DFT results

LDA gives Ta6Ga2Ge9As (C2) a heat of formation of -0.33 eV per atom. Experimentally, MgF2 (sellaite, P42/mnm) has a formation enthalpy of -3.807 eV/atom (298 K). PBEsol predicts that monoclinic MgF₂ (P2/m) has a heat of formation of -3.45 eV per atom. r2SCAN gives MnNb3O6 (P6322) a heat of formation of -2.50 eV per atom. PBEsol predicts that rhombohedral Li₆Sr₂HgO₆ (R3̄) has a heat of formation of -1.88 eV per atom. r2SCAN gives CsSrRu3RhAs4 (Pmm2) a heat of formation of -0.70 eV per atom. r2SCAN predicts that cubic CdIn₂Se₂S₂ (F4̄3m) has a heat of formation of -0.75 eV per atom. HSE06+D3 predicts that triclinic BiInF₈ (P1̄) has a heat of formation of -2.12 eV per atom. r2SCAN gives Ti3C2Bi (P63/mmc) a heat of formation of -0.73 eV per atom. r2SCAN predicts that Mg22Ti6O27 (P2/m) has a heat of formation of -2.85 eV per atom. r2SCAN+U predicts that tetragonal Cr₂MoO₆ (P4₂/mnm) has a heat of formation of -2.17 eV per atom. r2SCAN predicts that trigonal BaHf₆N₈ (P3̄1m) has a heat of formation of -1.70 eV per atom. r2SCAN+rVV10 gives monoclinic Ag₁₅CdMnIn₁₅Se₁₆S₁₆ (P2) a heat of formation of -0.54 eV per atom. r2SCAN+rVV10 predicts that tetragonal ZnAl₂GeAs₄ (I4̄2m) has a heat of formation of -0.40 eV per atom. r2SCAN predicts that Li2Ni2B (Pbam) has a heat of formation of -0.21 eV per atom. r2SCAN+U+rVV10 gives trigonal Mn₂O₃(SeO₄) (P3̄) a heat of formation of -1.16 eV per atom. r2SCAN predicts that monoclinic Gd₁₆Bi₂O₂₇ (C2/m) has a heat of formation of -3.43 eV per atom. r2SCAN gives tetragonal Ba₄RuO₆ (I4/mmm) a heat of formation of -2.47 eV per atom. r2SCAN predicts that Co3Ge2 (R-3m) has a heat of formation of -0.03 eV per atom. r2SCAN gives Ca2TaSbO7 (Imma) a heat of formation of -2.83 eV per atom. In the lab, V2O5 (Pmmn) shows a formation enthalpy of -373 kcal/mol (298 K). r2SCAN+U predicts that zeta-V₂O₅ (C2/m) has a heat of formation of -2.26 eV per atom. r2SCAN gives monoclinic PbLu₆Y₅O₁₈ (Pm) a heat of formation of -3.55 eV per atom. r2SCAN+rVV10 predicts that CsPd10Sn2Te4 (P4/mmm) has a heat of formation of -0.53 eV per atom. r2SCAN predicts that tetragonal BaCu₂Se₂ (I4/mmm) has a heat of formation of -1.02 eV per atom. In experiments on MgS (niningerite, Fm-3m), the formation enthalpy is -348 kJ/mol (298.15 K). r2SCAN predicts that tetragonal MgS (P4) has a heat of formation of -1.64 eV per atom.